Computed values

Within PBEsol, Ge2Mn6SiSn3Y (P-6m2) (remark: doubtful: it includes the strain energy of another functional's geometry) is found to have an alloy formation enthalpy from the P6/mmm parent compounds YMn<sub>6</sub>Sn<sub>4</sub>Ge<sub>2</sub> and YMn<sub>6</sub>Si<sub>4</sub>Ge<sub>2</sub> of 32.13 meV/atom.